{"formula": "HfZrO4", "sg": "Pc", "case": "Cu on Hf's site, polar orthorhombic phase, Hf and Zr in alternate (001) planes, charge -2, spin 1/2, about C1 symmetry, nucleus: O with 1 Cu at 1.99 Å, 1 Hf at 2.08 Å and 1 Zr at 2.09 Å, 1.99 Å from the atom with the most spin, mean of 2 alike", "xc": "HSE06", "¹⁷O HFC principal value A_ii (lowest in magnitude) [MHz]": -28.6, "¹⁷O principal hyperfine coupling constant (middle by magnitude) [MHz]": -29.0, "¹⁷O principal hyperfine coupling constant (largest in magnitude) [MHz]": -60.4, "core-polarisation term of the isotropic ¹⁷O HFCC [MHz]": 7.96}
{"formula": "amorphous InGaZnO4 (cooled at 3 K/ps)", "case": "O atom (bonded to 2 In, 1 Ga and 1 Zn; 3.19 Å from the defect) at interstitial H (charge +1; as a hydroxyl; nearest metals Ga at 2.3 Å, Ga at 2.4 Å, In at 2.6 Å, Ga at 3.0 Å and Ga at 3.0 Å)", "xc": "HSE06 on r²SCAN geometries", "remark": "such values missed their lab check; a learned potential made the glass", "oxygen-17 quadrupolar coupling C_Q [MHz]": 3.10}
{"formula": "N(CH3)2 adsorbed on Si-terminated C54-TiSi2(111) precovered with 8.8 Si per nm²", "case": "1.36 nm² cell", "xc": "rev-vdW-DF2", "nearest-neighbour N_ads–Si_surf distance [angstrom]": 1.72, "max. C-H bond length (adsorbate) [angstrom]": 1.11, "C-N bond length of the adsorbed species [angstrom]": 1.46}
{"formula": "methylated a-SiO₂ representing SiOCH, with surface densities of 2.8 nm⁻² for Si-CH₃ and 1.4 nm⁻² for OH", "case": "reaction O-H* + RuCp2 → O-Ru(C5H5)* + CpH (RuCp2 = bis(cyclopentadienyl)ruthenium) at a full inhibitor layer of butylphosphonic acid (bound by BuPO3H2 + OH* → PC4H10O3* + H2O; 0.7 per nm²), 1.45 nm² surface unit cell, gas-phase pressure of 10 Pa", "xc": "transition-state theory on r²SCAN+rVV10", "remark": "not checked against measurements; one patch of a glass that a learned potential made; the slab may have a lower form; with estimated vibrations", "log10 of the net rate per site in s⁻¹ at 150 °C, ignoring competing reactions": -26.0, "log10 of the net rate per site in s⁻¹ at 250 °C, ignoring competing reactions": -20.2, "log10 of the net rate per site in s⁻¹ at 350 °C, ignoring competing reactions": -16.2}
{"formula": "aniline adsorbed on a free monolayer of WSe2", "case": "non-dissociative adsorption, θ = 0.66 nm⁻²", "xc": "HSE06-D3//r²SCAN+rVV10", "remark": "not checked against measurements", "ΔE_ads (negative means binding) [eV]": -0.89}
{"formula": "gaseous YCl3(AsH3)⁺", "case": "doublet, cation of: (arsine)trichloroyttrium", "xc": "ωB97X-D3(BJ)", "Y partial atomic charge (Hirshfeld) [e]": 0.91, "partial charge per Cl atom (Hirshfeld) [e]": -0.17, "Hirshfeld charge on the arsine ligand [e]": 0.59, "Hirshfeld spin density on Y": 0.02, "unpaired spin population on each chlorine from Hirshfeld analysis": 0.12, "Hirshfeld spin population on the arsine ligand": 0.61}
{"formula": "bare Mo(110) versus amorphous SiO2 with 4.1 OH per nm²", "case": "initial uptake of Mo(CO)6 after the inhibitor butanal (100 Pa; a full layer wherever it stays), precursor at 10 Pa", "xc": "transition-state theory on optB88-vdW//r²SCAN+rVV10 (no better than guessing on published processes)", "remark": "r2SCAN+rVV10 missed its lab check on sticking probabilities; first steps on ideal surfaces, not a film's selectivity; one patch of a glass that a learned potential made; the slab has a lower form; this approach missed its lab check on selectivity; uptake on Mo(110) may be too low", "log10(R_Mo(110)/R_SiO₂) for uptake at 150 °C": -39.6, "log10(R_Mo(110)/R_SiO₂) for uptake at 250 °C": -32.7, "log10(R_Mo(110)/R_SiO₂) for uptake at 350 °C": -27.9}
{"formula": "polar dissociation of an isolated SiHF₂Cl molecule to SiHFCl⁺ and F⁻ by electron impact", "xc": "ωB97M-V//ωB97X-D3(BJ)", "remark": "not checked against measurements", "0 K thermochemical threshold energy [eV]": 11.42}
{"formula": "aqueous [Ta(C4H4O5)(OH)3(H2O)]", "case": "distorted octahedral, singlet, ligand bound by 1 alcohol O and 1 carboxyl O, protonated at carboxyl O; ligand, in any protonation state: L-malate", "xc": "B3LYP-D4/C-PCM with no outer waters", "length of the O–H bond to the most positive H atom [angstrom]": 0.972, "zero-point vibrational energy (ZPVE) [kJ mol⁻¹]": 395.6, "Ta coordination number": 6}
{"formula": "vacant O site near the boundary between non-crystalline Al₂O₃ and non-crystalline InGa₃Zn₂O₈", "case": "depth in a-Al₂O₃ = 0.7 Å, relative to interface 1", "xc": "TASK", "remark": "one site in one model; one charge is only metastable; a lower structure may be missing; the same calculation in HSE06 missed its lab check", "ε(+2/+1) − E_VBM, a-InGa₃Zn₂O₈ [eV]": 3.72, "ε(+2/0) − E_VBM, a-InGa₃Zn₂O₈ [eV]": 3.24}
{"formula": "Zn substituting for one Ir atom at a depth of 1.8 Å in Ir(100)", "xc": "r²SCAN+rVV10 on rescaled rev-vdW-DF2 geometries", "remark": "the same calculation in rev-vdW-DF2 missed its lab check on pure metals; the real surface reconstructs, unlike this one", "energy to replace one iridium atom with zinc using the elemental solids as reservoirs [eV]": -0.12, "energy of the impurity at this site relative to the same kind of site 3.8 Å deep (negative means more stable here) [eV]": -0.01}
{"formula": "ZnO", "case": "point defect Co_Zn, charge 0, spin 3/2, about C3v symmetry, nucleus: Zn with 4 O at 1.97 to 1.98 Å, 3.21 Å from the atom with the most spin, mean of 3 alike", "xc": "DD-PBE0 on HSE06 geometries", "⁶⁷Zn quadrupolar coupling constant C_Q [MHz]": 2.05, "atomic spin population (Voronoi partitioning) [electrons]": 0.002}
{"formula": "cubic Sc₂O₃", "sg": "Ia-3", "case": "interstitial hydrogen (Hᵢ) diffusion, path: the lowest for long-range travel, charge +1", "xc": "r²SCAN", "remark": "not checked against measurements", "ΔP_min, lowest principal value of the transition-state elastic dipole tensor less the orientational average of the ground-state one (P > 0 for expansion) [eV]": -1.7, "intermediate principal value of the saddle-point elastic dipole tensor relative to the orientation-averaged ground state (positive = expansive) [eV]": 0.0, "highest principal value of the activation elastic dipole tensor (saddle point minus orientation-averaged ground state, positive for expansion) [eV]": 4.6}
{"formula": "amorphous HfO₂ with 6.7 OH/nm²", "case": "reaction O-H* + Hf(OtBu)4 → O-Hf(OtBu)3* + tBuOH (Hf(OtBu)4 = tetrakis(tert-butoxo)hafnium) at a full inhibitor layer of acetylacetone (enol) (bound by Hacac + OH* → C5H7O2* + H2O; 3.3 per nm²), 1.19 nm² surface unit cell, gas-phase pressure of 10 Pa", "xc": "transition-state theory on ωB97M-V//r²SCAN+rVV10", "remark": "not checked against measurements; crowded by its periodic images; from a constrained structure, not a true saddle; one patch of a glass that a learned potential made; with estimated vibrations", "lg(k/s⁻¹) for the reaction starting from the adsorbed state, 250 °C": -31.1}
{"formula": "cleavage of iodine from surface-bound SiI₃, with SiI₂ and I both staying adsorbed, on NiSi₂(111) terminated by silicon", "xc": "harmonic transition-state theory on rev-vdW-DF2", "remark": "this method missed its lab check on barriers; an earlier saddle may be higher; no saddle was found on the path; a reactant or product has no intact minimum", "200 °C forward rate constant, log10(k/s⁻¹)": 12.8, "300 °C forward rate constant, log10(k/s⁻¹)": 13.0, "400 °C forward rate constant, log10(k/s⁻¹)": 13.1}
{"formula": "Sn substituting for In, with H added, near the a-Al₂O₃/a-In₃GaZn₂O₈ interface", "case": "depth in a-In₃GaZn₂O₈ = 6.6 Å, relative to interface 1", "xc": "HSE06", "remark": "one site in one model; not checked against measurements", "binding energy E_b referenced to an isolated H atom, positive for a bound state, for the Fermi level at the valence band maximum of amorphous In₃GaZn₂O₈ [eV]": 5.16, "energy released on binding a free H atom, with the Fermi level at mid-gap of amorphous In₃GaZn₂O₈ [eV]": 4.03, "energy gain on capture of a free H atom (positive if bound), Fermi level at the a-In₃GaZn₂O₈ conduction band minimum [eV]": 2.90}